Calculated properties

When CaBi2O6 (I4/m) is calculated with r²SCAN, the magnetization M is 0.00 μB/atom.